Computed values

## trigonal CaMg₅P₄ (space group P3̄m1)
HSE06 results
calculated minimum vertical gap between the valence and conduction bands: 2.79 eV
ρ_calc: 2.32 g/cm^3
energy relative to the most stable decomposition products: 18 meV per atom